Calculations on ordered CdTe$_{0.75}$S$_{0.25}$ [No. 25] with r2SCAN+rVV10 yield a shear modulus of 14 GPa and a Young's modulus of 38 GPa.